BeCd2ZnAs8 [C222, No. 21]; r2SCAN+rVV10; bulk elastic modulus 54 GPa